Calculations on scandium at the aluminum position paired with a nitrogen self-interstitial in 2H-AlN (charge -3, atom: Sc with 5 N at 2.10 to 2.14 Å, part of the defect) with HSE06 ΔSCF on r2SCAN geometries (remark: such values missed their lab check, which had only other elements) yield a Sc 2p XPS chemical shift vs. Sc on the Al site (q = 0) of -2.33 eV. With HSE06 ΔSCF on r2SCAN geometries, we obtain for fluorine at the oxygen position paired with an oxygen-site vacancy in cubic Sc2O3 (charge -1, atom: Sc with 4 O at 2.05 to 2.22 Å and 1 F at 2.55 Å, 2.0 Å from the defect) (remark: such values missed their lab check, which had only other elements) a scandium 2p core-electron binding energy minus its value at the same site in the defect-free lattice of -3.29 eV and a Sc 2p BE shift referenced to the mean over Sc sites in the pristine host of -3.32 eV.